MoP2 (space group C2/m) (+2% uniaxial strain along [010]) was studied in PBEsol, where its N(E) within ~0.2 eV of EF equals 0.257 states/eV per atom, its energy difference ΔE with respect to the unstrained lattice equals 5.047 meV atom⁻¹ and its tension-positive uniaxial stress equals 5.510 GPa.

Within PBE+D3(BJ), ordered InSe0.5S0.5 (space group P3m1, no. 156) is found to have a theoretical Eg^dir of 0.455 eV.

Within HSE06, Y2Sc5InN8 (space group Cmmm, no. 65) is found to have a theoretical Eg^dir of 1.502 eV.

Within SevenNet-l3i5 (machine-learned potential), NaAlGe (space group P4/nmm, no. 129) is found to have a ΔHf of -0.21 eV atom⁻¹.

2H-GaP was studied in r2SCAN+D3(BJ), where its G_VRH equals 55.81 GPa, its modulus of elasticity (Hill average) equals 139.6 GPa, its elastic stiffness constant C11 equals 174.7 GPa, its elastic stiffness constant C12 equals 60.69 GPa and its elastic stiffness constant C13 equals 40.93 GPa. Experimentally, GaP (F-43m) has a shear modulus of 56.5 GPa and a Young's modulus of 140 GPa.

GaBP2 (space group P3m1, no. 156) was studied in vdW-DF-C09, where its atomic volume equals 16.0 Å3/atom.

Sc2InN3 (space group P-3m1) was studied in PW91, where its ΔHf equals -1.40 eV atom⁻¹.

ordered Si0.5Sn0.5 (space group Pmma, no. 51) ([010] axis strained by -3%, remaining dimensions unchanged) was studied in LDA, where its energy difference ΔE with respect to the unstrained lattice equals 9.627 meV atom⁻¹ and its tension-positive uniaxial stress equals -3.953 GPa.

Within PBE, WTi4C5 (space group R-3m, no. 166) (+3% biaxial strain parallel to (10-10)) is found to have a lattice strain perpendicular to the (10-10) planes of -1.530 %.

Within GW (G₀W₀@PBE), ordered Ge0.625Si0.375 (space group P3m1, no. 156) (under uniaxial strain of +1% in the [11-20] direction) is found to have a theoretical bandgap energy of 0.73 eV.

Within HSE06@PBE, RuO4 (space group C2/c, no. 15) (P = 4 GPa) is found to have a theoretical Eg^dir of 3.579 eV.

Within r2SCAN, ScNbCS (space group R3m, no. 160) is found to have a ΔHf of -1.25 eV atom⁻¹.

Within GLLB-SC, TiGeSiO6 (space group P2, no. 3) (remark: doubtful) is found to have an electron band mass of 4.42 m_0.

Cd3ZnS4 (space group P-43m) (+4.5% shear strain between [001] and [110]) was studied in Stillinger-Weber (force field), where its energy difference ΔE with respect to the unstrained lattice equals 6.411 meV atom⁻¹ and its shear stress σs equals 1.936 GPa.

ordered Si0.5Ge0.125Sn0.375 (space group Cm, no. 8) (+2.4% biaxial strain parallel to (001)) was studied in PBE, where its a-axis lattice constant equals 8.620 Å, its cell parameter along the b axis equals 8.547 Å, its lattice parameter c equals 5.851 Å, its ρ_calc equals 4.169 g/cc, its mean nearest-neighbour distance equals 2.531 Å and its smallest first-neighbour distance of germanium equals 2.511 Å.

ordered InP0.75As0.25 (space group Cm, no. 8) (+1.5% biaxial strain parallel to (001)) was studied in r2SCAN, where its a-axis lattice constant equals 15.84 Å, its cell parameter along the b axis equals 4.268 Å, its lattice parameter c equals 7.239 Å, its ρ_calc equals 4.848 g/cc, its mean nearest-neighbour distance equals 2.576 Å and its smallest first-neighbour distance of indium equals 2.563 Å.

InGaSbAs3 (space group P3m1, no. 156) was studied in PBE, where its atomic volume equals 28.7 Å3/atom.

CsCl-type CsBr (space group Pm-3m, no. 221) was studied in GW (G₀W₀@PBE), where its theoretical Eg^dir equals 6.385 eV. As measured, CsBr (Pm-3m) has a band gap of 7.3 eV (CsCl type, mostly low-temperature values).

Within PBE+D3(BJ), ordered Hf0.75Ti0.25Te2 (space group P2/m, no. 10) (+0.75% biaxial strain parallel to (001)) is found to have a largest Ti–ligand distance in the first coordination shell of 2.793 Å and a lattice strain perpendicular to the (001) planes of -0.328 %.

Within EAM (force field), PtNi4 (space group R-3m, no. 166) (-2% biaxial strain parallel to (0001)) is found to have an atomic volume of 11.3 Å3/atom.

TiAl12 (space group Im-3, no. 204) was studied in PBEsol, where its lowest optical phonon frequency at Γ (imaginary shown as negative) equals 120.7 cm^-1.

Within PBE+D3, Al2AsNO8 (space group P222, no. 16) (remark: doubtful: it includes the strain energy of another functional's geometry) is found to have a ΔHf of -1.21 eV atom⁻¹.

Within PBEsol, Pb2HfTiO6 (space group R3m, no. 160) is found to have an elastic stiffness constant C13 of 85.56 GPa, an elastic stiffness constant C33 of 217.3 GPa, an elastic stiffness constant C44 of 24.82 GPa, a ν_VRH of 0.361, a longitudinal sound velocity vl (polycrystalline) of 4.658 km s⁻¹ and an aggregate shear-wave velocity VS of 2.172 km s⁻¹.

PbSnNb2O6 (space group P4/mmm, no. 123) (+2.4% biaxial strain parallel to (100)) was studied in MACE-MPA-0 (machine-learned potential), where its energy difference ΔE with respect to the unstrained lattice equals 13.54 meV atom⁻¹ and its average in-plane stress (σxx + σyy)/2 (tensile > 0) equals 6.489 GPa.